Computed values

Zr3AlO [Pm-3m]
functional: r2SCAN
energy of formation: -1.26 eV per atom

tetragonal Li2RuH8 [I-42m, tetragonal]
functional: r2SCAN+rVV10
energy of formation: -0.23 eV per atom

KFeHfTe4 [Cm]
functional: r2SCAN
energy of formation: -0.71 eV per atom

triclinic NbBe2H9 [P1, triclinic]
functional: PBE0
energy of formation: -0.06 eV per atom